Calculations on a freestanding sheet of CuSnO₂ (P4mm) (2 layers) with PBE+D3(BJ) yield a mean distance to the nearest neighbour of 2.025 Å, a height between the outermost atoms of 5.893 Å and a mean spacing of the layers of 4.339 Å. Calculations on the trigonal tellurium(0001) surface (P3₁21) (6.0 Å film) with PBEsol+D3 (remark: doubtful: it includes the strain energy of another functional's geometry) yield a surface energy of 0.5 J/m². With PBE, we obtain for Ta₂Hf₂ZrN₅ (Imm2) a formation energy of -1.3 eV per atom. Calculations on the (010) surface of Li₅AlO₄ (pentalithium aluminate) (Pmmn) (6.4 Å film) with PET-MAD-S 1.6+D3(BJ) (machine-learned potential) yield a surface energy of 1.4 J/m². With PET-OMAD-S (machine-learned potential), we obtain for a neutral gallium-on-indium antisite (site 2 of 2) in GaIn₂Sb₃ (P3m1) (under +2% of biaxial strain in the (0001) plane ({111} on the underlying cubic axes), 24-atom cell, from the pure elements) a formation energy of 0.0 eV. Calculations on the Ba₂PCl(112̄0) surface (R3̄m) (6.8 Å film) with HSE06@PBE yield an ionization energy of 3.3 eV. With LDA, we obtain for GeBiSbTe₄ (R3m) an elastic constant C33 of 55.14 GPa, an elastic constant C44 of 37.42 GPa and a Poisson's ratio (Hill average) of 0.224. Calculations on In substituting for Cd in CdAl2S4 (I41/amd) (1 in 4) with PBEsol (remark: doubtful) yield a substitution energy of 1.3 eV.